{"formula": "ordered Cs0.5Rb1.5Se", "sg": "Pmc21", "case": "evaluated at temperature T = 300 K", "xc": "r2SCAN+rVV10", "100 × F_cubic/F_harmonic at classical thermal displacements": 27, "% of heat-carrying phonon scattering from 4ph processes": 17, "percentage of κ_lat carried by phonon coherences": 31}
{"formula": "Gd2IrO6", "sg": "P212121", "case": "at 600 K", "xc": "r²SCAN", "100 × F_cubic/F_harmonic at classical thermal displacements": 22, "% of heat-carrying phonon scattering from 4ph processes": 7, "percentage of κ_lat carried by phonon coherences": 22}
{"formula": "rankinite (Ca3Si2O7)", "case": "evaluated at temperature T = 300 K", "xc": "r²SCAN", "100 × F_cubic/F_harmonic at classical thermal displacements": 15, "% of heat-carrying phonon scattering from 4ph processes": 16, "percentage of κ_lat carried by phonon coherences": 39}
{"formula": "Bi2Sr2O2Te3", "sg": "C2/m", "case": "evaluated at temperature T = 600 K", "xc": "r2SCAN+rVV10", "100 × F_cubic/F_harmonic at classical thermal displacements": 29, "% of heat-carrying phonon scattering from 4ph processes": 19, "percentage of κ_lat carried by phonon coherences": 18}
{"formula": "W3Ti", "sg": "Fm-3m", "case": "evaluated at temperature T = 600 K", "xc": "r²SCAN", "100 × F_cubic/F_harmonic at classical thermal displacements": 12, "% of heat-carrying phonon scattering from 4ph processes": 8, "percentage of κ_lat carried by phonon coherences": 0.00}
{"formula": "TaLi4N3", "sg": "Ibca", "case": "evaluated at temperature T = 300 K", "xc": "r²SCAN", "100 × F_cubic/F_harmonic at classical thermal displacements": 17, "% of heat-carrying phonon scattering from 4ph processes": 5, "percentage of κ_lat carried by phonon coherences": 9}
{"formula": "BaAl2Sb2O7", "sg": "R32", "case": "at 600 K", "xc": "r²SCAN", "100 × F_cubic/F_harmonic at classical thermal displacements": 23, "% of heat-carrying phonon scattering from 4ph processes": 25, "percentage of κ_lat carried by phonon coherences": 22}
{"formula": "BiCaSbO6", "sg": "P-31c", "case": "evaluated at temperature T = 600 K", "xc": "r²SCAN", "100 × F_cubic/F_harmonic at classical thermal displacements": 19, "% of heat-carrying phonon scattering from 4ph processes": 7, "percentage of κ_lat carried by phonon coherences": 10}
{"formula": "BiCa3Te", "sg": "Cmce", "case": "evaluated at temperature T = 300 K", "xc": "r2SCAN+rVV10", "100 × F_cubic/F_harmonic at classical thermal displacements": 19, "% of heat-carrying phonon scattering from 4ph processes": 5, "percentage of κ_lat carried by phonon coherences": 13}
{"formula": "NiMoO4", "sg": "Cmcm", "case": "at 600 K", "xc": "r2SCAN+U", "100 × F_cubic/F_harmonic at classical thermal displacements": 20, "% of heat-carrying phonon scattering from 4ph processes": 10, "percentage of κ_lat carried by phonon coherences": 8}
{"formula": "MoVGa2O6", "sg": "C2/c", "case": "evaluated at temperature T = 300 K", "xc": "r2SCAN+U", "100 × F_cubic/F_harmonic at classical thermal displacements": 16, "% of heat-carrying phonon scattering from 4ph processes": 7, "percentage of κ_lat carried by phonon coherences": 3}
{"formula": "La2O2Se", "sg": "P63/mmc", "case": "at 600 K", "xc": "r²SCAN", "100 × F_cubic/F_harmonic at classical thermal displacements": 21, "% of heat-carrying phonon scattering from 4ph processes": 9, "percentage of κ_lat carried by phonon coherences": 5}
{"formula": "InLaO3", "sg": "P63cm", "case": "evaluated at temperature T = 300 K", "xc": "r²SCAN", "100 × F_cubic/F_harmonic at classical thermal displacements": 17, "% of heat-carrying phonon scattering from 4ph processes": 6, "percentage of κ_lat carried by phonon coherences": 5}
{"formula": "Ca3FeRhO6", "sg": "R-3c", "case": "at 600 K", "xc": "r2SCAN+U", "100 × F_cubic/F_harmonic at classical thermal displacements": 21, "% of heat-carrying phonon scattering from 4ph processes": 15, "percentage of κ_lat carried by phonon coherences": 37}
{"formula": "Nb2Ir2GaSb", "sg": "I-42d", "case": "at 300 K", "xc": "r²SCAN", "100 × F_cubic/F_harmonic at classical thermal displacements": 12, "% of heat-carrying phonon scattering from 4ph processes": 4, "percentage of κ_lat carried by phonon coherences": 2}
{"formula": "ThAgPO", "sg": "P4/nmm", "case": "at 300 K", "xc": "r²SCAN", "remark": "These force constants put the top of the spectrum at 499 cm⁻¹, where frozen waves give 563, so the fit is doubtful", "100 × F_cubic/F_harmonic at classical thermal displacements": 15, "% of heat-carrying phonon scattering from 4ph processes": 16, "percentage of κ_lat carried by phonon coherences": 4}